Computed values

Compound; Symmetry; Method; Mean spacing of the layers [Å]
monoclinic BiSb3Se3Te3; Cm; PBE+D3(BJ); 9.889
InNbP2Br2; Pm; PBE+D3(BJ); 6.015
Ta2PdSe6; C2/m; rev-vdW-DF2; 6.201
SnGeBi4Te8; C2/m; rev-vdW-DF2; 13.86
monoclinic MoTe4W; C2/m; rev-vdW-DF2; 7.040
monoclinic HfSSe5Sn2; Cm; PBE+D3(BJ); 6.029
In2TeSe; Cm; r2SCAN+D3(BJ); 8.745
monoclinic SSeSn; Cm; PBE+D3(BJ); 5.911
monoclinic BiSbTe3; P2_1/m; r2SCAN+D3(BJ); 10.42
monoclinic HfS3TeZr; Cm; PBE+D3(BJ); 6.139
monoclinic Mo2S3Se3W; Cm; r2SCAN+D3(BJ); 6.375
monoclinic Hf3S4Se4Zr; Pm; PBE+D3(BJ); 5.949
W2Mo3S3Se7; Cm; r2SCAN+D3(BJ); 6.437
monoclinic Mo2S3Se; P2_1/m; r2SCAN+D3(BJ); 6.275
monoclinic S2Se4Sn3; Cm; PBE+D3(BJ); 5.945
monoclinic HfTe3; P2_1/m; PBE+D3(BJ); 9.876